{"compound": "zinc blende ZnO", "system": "uniaxially strained by +1.6% along [111]", "method": "PBE+D3(BJ)", "ΔE vs. the undeformed cell [meV/atom]": 1.483, "uniaxial stress (tension positive) [GPa]": 2.607}
{"compound": "TiW", "space_group": "Cmmm", "system": "+1% biaxial strain in the (001) plane", "method": "PET-OMat-S (machine-learned potential)", "ΔE vs. the undeformed cell [meV/atom]": 2.103, "average in-plane stress (tensile positive) [GPa]": 2.077}
{"compound": "OsFeNi6", "space_group": "C2/m", "system": "-1.5% biaxial strain in the (001) plane", "method": "MACE-MPA-0 (machine-learned potential)", "ΔE vs. the undeformed cell [meV/atom]": 6.594, "average in-plane stress (tensile positive) [GPa]": -6.216}
{"compound": "beta-Sn", "space_group": "I41/amd, tetragonal", "system": "-3% biaxial strain parallel to (001)", "method": "GFN1-xTB (tight binding)", "ΔE vs. the undeformed cell [meV/atom]": 36.51, "average in-plane stress (tensile positive) [GPa]": -9.458}
{"compound": "Ti4HfCN4", "space_group": "R3m, rhombohedral", "system": "-1.5% biaxial strain parallel to (0001)", "method": "PET-OMAD-S (machine-learned potential)", "ΔE vs. the undeformed cell [meV/atom]": 6.303, "average in-plane stress (tensile positive) [GPa]": -7.032}
{"compound": "In3GaTe4", "space_group": "I422", "system": "+1.5% biaxial strain in the (110) plane", "method": "PET-MAD-S 1.6 (machine-learned potential)", "ΔE vs. the undeformed cell [meV/atom]": 2.251, "average in-plane stress (tensile positive) [GPa]": 0.711}
{"compound": "wurtzite AlSb", "space_group": "P63mc, hexagonal", "system": "+0.8% biaxial strain parallel to (0001)", "method": "PBEsol", "ΔE vs. the undeformed cell [meV/atom]": 1.347, "average in-plane stress (tensile positive) [GPa]": 0.935}
{"compound": "Na5InGe2", "space_group": "P21/m", "system": "-0.8% uniaxial strain along [100]", "method": "MACE-MPA-0 (machine-learned potential)", "ΔE vs. the undeformed cell [meV/atom]": 0.130, "uniaxial stress (tension positive) [GPa]": -0.186}
{"compound": "FeNbSe4", "space_group": "Cm, monoclinic", "system": "-0.5% biaxial strain parallel to (100)", "method": "r2SCAN", "remark": "doubtful: it includes the strain energy of another functional's geometry", "ΔE vs. the undeformed cell [meV/atom]": 3.815}
{"compound": "NaLiCu2Se2", "space_group": "Immm, orthorhombic", "system": "+2% biaxial strain parallel to (001)", "method": "PET-OMat-S+D3(BJ) (machine-learned potential)", "ΔE vs. the undeformed cell [meV/atom]": 1.938, "average in-plane stress (tensile positive) [GPa]": 0.644}
{"compound": "ZrTi3O8", "space_group": "Cm, monoclinic", "system": "+3% equibiaxial strain in (010), other strain components zero", "method": "rigid-ion Morse (force field)", "ΔE vs. the undeformed cell [meV/atom]": 27.84, "average in-plane stress (tensile positive) [GPa]": 11.23}
{"compound": "Cd2SSe", "space_group": "P-4m2, tetragonal", "system": "+1.5% biaxial strain parallel to (001)", "method": "RPBE", "ΔE vs. the undeformed cell [meV/atom]": 1.615, "average in-plane stress (tensile positive) [GPa]": 0.643}
{"compound": "15R-SiC", "space_group": "R3m, rhombohedral", "system": "+0.75% biaxial strain parallel to (0001)", "method": "PET-OMat-S (machine-learned potential)", "ΔE vs. the undeformed cell [meV/atom]": 2.059, "average in-plane stress (tensile positive) [GPa]": 4.144}
{"compound": "Al2GaP2As", "space_group": "P3m1, trigonal", "system": "uniaxially strained by -1% along [11-20]", "method": "PBE", "ΔE vs. the undeformed cell [meV/atom]": 0.854, "uniaxial stress (tension positive) [GPa]": -1.226}
{"compound": "Ni3Cu3InBi", "space_group": "Pm, monoclinic", "system": "+1% equibiaxial strain in (001), other strain components zero", "method": "SevenNet-l3i5 (machine-learned potential)", "remark": "doubtful: it relaxed to a cell whose proportions differ from the given one's by over 8%", "ΔE vs. the undeformed cell [meV/atom]": 2.169, "average in-plane stress (tensile positive) [GPa]": 2.325}
{"compound": "Ni7Si4", "space_group": "P-6m2, hexagonal", "system": "+3% biaxial strain parallel to (0001)", "method": "PET-OMat-S (machine-learned potential)", "ΔE vs. the undeformed cell [meV/atom]": 25.62, "average in-plane stress (tensile positive) [GPa]": 11.49}
{"compound": "CuIn3As2Se2", "space_group": "P-4m2", "system": "+3% uniaxial strain along [110]", "method": "PBEsol", "ΔE vs. the undeformed cell [meV/atom]": 2.852}
{"compound": "Bi2Se", "space_group": "P-3m1", "system": "+2% biaxial strain in the (10-10) plane", "method": "PET-MAD-S 1.6 (machine-learned potential)", "ΔE vs. the undeformed cell [meV/atom]": 4.318, "average in-plane stress (tensile positive) [GPa]": 1.046}
{"compound": "HfO2", "space_group": "P42/nmc, tetragonal", "system": "-3.6% equibiaxial strain in (100), other strain components zero", "method": "PBEsol", "ΔE vs. the undeformed cell [meV/atom]": 45.16, "average in-plane stress (tensile positive) [GPa]": -19.95}
{"compound": "Sr3Hf2SnO9", "space_group": "P4/mmm, tetragonal", "system": "[110], [001] shear strain component = +1.8%", "method": "PET-MAD-S 1.6+D3(BJ) (machine-learned potential)", "ΔE vs. the undeformed cell [meV/atom]": 1.196, "shear component of the stress tensor [GPa]": 1.562}
{"compound": "MgCd4Te5", "space_group": "Imm2", "system": "+2.4% biaxial strain in the (010) plane", "method": "MACE-MPA-0 (machine-learned potential)", "ΔE vs. the undeformed cell [meV/atom]": 7.429, "average in-plane stress (tensile positive) [GPa]": 1.367}
{"compound": "InGa6As7", "space_group": "R3m, rhombohedral", "system": "+1.6% equibiaxial strain in (11-20), other strain components zero", "method": "PBEsol", "ΔE vs. the undeformed cell [meV/atom]": 5.501, "average in-plane stress (tensile positive) [GPa]": 2.396}
{"compound": "CoAg2Cu", "space_group": "P-6m2", "system": "+1% biaxial strain in the (0001) plane", "method": "PET-OMat-S (machine-learned potential)", "ΔE vs. the undeformed cell [meV/atom]": 1.833, "average in-plane stress (tensile positive) [GPa]": 1.924}
{"compound": "WGeSi", "space_group": "Cmcm, orthorhombic", "system": "uniaxially strained by -1.6% along [100]", "method": "PET-OMAD-S (machine-learned potential)", "ΔE vs. the undeformed cell [meV/atom]": 4.655, "uniaxial stress (tension positive) [GPa]": -6.684}